First-principles data

Q: What does r²SCAN+rVV10 give for polar orthorhombic (Pca21) Hf0.5Zr0.5O2 with Ca on 3.12% of the cation sites and compensating vacancies on 1.56% of the O sites ((111) film at -3% biaxial strain, one quasi-random Zr16Hf15CaO63 cell)?
A: The O effective coordination number is 3.4 and the average bond distance of O to its bonded neighbors is 2.116 Å.

Task: estimate the r²SCAN+rVV10 result for antipolar orthorhombic (Pbca) HfO2 with In on 6.25% of the cation sites and Ta on 6.25% of the cation sites (stress-free, one quasi-random Hf28In2Ta2O64 cell).
Answer: O effective coordination number 3.4 and average bond distance of O to its bonded neighbors 2.128 Å

Q: What does r²SCAN+rVV10 give for Hf0.5Zr0.5O2:Sm (12.5 cat%) in the monoclinic P21/c phase with compensating V_O on 3.12% of sites (no applied stress, one SQS realization with cell contents Hf14Zr14Sm4O62)?
A: The O effective coordination number is 3.3 and the average bond distance of O to its bonded neighbors is 2.143 Å.

Task: estimate the r²SCAN+rVV10 result for Mg-substituted Pbca Hf0.5Zr0.5O2 (antipolar orthorhombic), Mg/(all cations) = 3.12%, compensating O vacancy site fraction = 1.56% (in-plane cell vectors of the polar phase's (111) plane scaled by -3% biaxial strain, own orientation of lowest energy, one special quasi-random Zr16Hf15MgO63 cell).
Answer: O effective coordination number 3.4 and average bond distance of O to its bonded neighbors 2.115 Å

Q: What does r²SCAN+rVV10 give for antipolar orthorhombic ZrO2 (space group Pbca) in which lanthanum and germanium substitute for 12.5% and 6.25% of the cations, respectively, and 3.12% of the oxygen sites are left empty to compensate (no applied stress, one SQS realization with cell contents Zr26La4Ge2O62) (remark: the antipolar phase is strongly distorted)?
A: The O effective coordination number is 3.0 and the average bond distance of O to its bonded neighbors is 2.118 Å.

Q: What does r²SCAN+rVV10 give for polar Pca2₁ Hf0.5Zr0.5O2 containing Sc on 6.25% of cation sites together with compensating O-site vacancies on 1.56% of O sites (in-plane cell vectors of the polar phase's (001) plane scaled by -1% biaxial strain, own orientation of lowest energy, one special quasi-random Hf15Zr15Sc2O63 cell)?
A: The O effective coordination number is 3.4 and the average bond distance of O to its bonded neighbors is 2.126 Å.

Q: What does r²SCAN+rVV10 give for polar Pca2₁ Hf0.5Zr0.5O2 containing Gd on 6.25% of cation sites together with compensating O-site vacancies on 1.56% of O sites (in-plane cell vectors of the polar phase's (001) plane scaled by -3% biaxial strain, own orientation of lowest energy, one special quasi-random Hf15Zr15Gd2O63 cell)?
A: The O effective coordination number is 3.4 and the average bond distance of O to its bonded neighbors is 2.131 Å.

Task: estimate the r²SCAN+rVV10 result for m-phase HfO2 (P21/c) containing aluminum at 6.25% and tantalum at 6.25% of all cations (no applied stress, one SQS realization with cell contents Hf28Al2Ta2O64).
Answer: O effective coordination number 3.3 and average bond distance of O to its bonded neighbors 2.104 Å

Q: What does r²SCAN+rVV10 give for polar Pca2₁ Hf0.5Zr0.5O2 containing Al on 6.25% of cation sites together with compensating O-site vacancies on 1.56% of O sites ((001) film, -3% biaxial strain, one Hf15Zr15Al2O63 SQS)?
A: The O effective coordination number is 3.3 and the average bond distance of O to its bonded neighbors is 2.095 Å.

Task: estimate the r²SCAN+rVV10 result for polar Pca2₁ Hf0.5Zr0.5O2 containing Ga on 6.25% of cation sites together with compensating O-site vacancies on 1.56% of O sites ((001) film, -1% biaxial strain, one Hf15Zr15Ga2O63 SQS).
Answer: O effective coordination number 3.4 and average bond distance of O to its bonded neighbors 2.116 Å

Task: estimate the r²SCAN+rVV10 result for In/Nb co-doped orthorhombic Pbcn HfO2 with 6.25% In and 6.25% Nb on the cation sites (no applied stress, one SQS realization with cell contents Hf28In2Nb2O64).
Answer: O effective coordination number 2.9 and average bond distance of O to its bonded neighbors 2.075 Å

Q: What does r²SCAN+rVV10 give for La-substituted Pbca Hf0.5Zr0.5O2 (antipolar orthorhombic), La/(all cations) = 6.25%, compensating O vacancy site fraction = 1.56% (no applied stress, one SQS realization with cell contents Hf15Zr15La2O63)?
A: The O effective coordination number is 3.4 and the average bond distance of O to its bonded neighbors is 2.144 Å.